DFT results

Formula & Case & Functional & Remark & Result \\
\hline
the product complex of the gas-phase ligand exchange RhH2Cl + BH3 → RhH3 + BH2Cl & singlet & r2SCAN-D4//ωB97X-D3(BJ) & not checked against measurements & enthalpy at 298 K with respect to the infinitely separated reactants -212.5 kJ/mol \\
wurtzite-phase Al$_{0.67}$Sc$_{0.33}$N (0001) layer between two grounded Ti-terminated TiN (111) contacts & 8 cation planes thick, ordered alloy with zigzag chains of the rarer cation, rock-salt TiN strained to fit the film, abrupt single-domain model, with Pt in place of the metal of the electrode's first plane at its top interface, polarized away from the top interface, planes counted from the interface that the polarization points away from & r2SCAN+rVV10 & not checked against measurements; the electrode is strained by up to 5.6%; an electrode reconstructed & layer-averaged cation Bader charge (cation layer 1) 2.22 e; layer-averaged cation Bader charge (cation layer 2) 2.23 e; layer-averaged cation Bader charge (cation layer 3) 2.23 e; layer-averaged cation Bader charge (cation layer 4) 2.23 e; layer-averaged cation Bader charge (cation layer 5) 2.23 e; layer-averaged cation Bader charge (cation layer 6) 2.23 e \\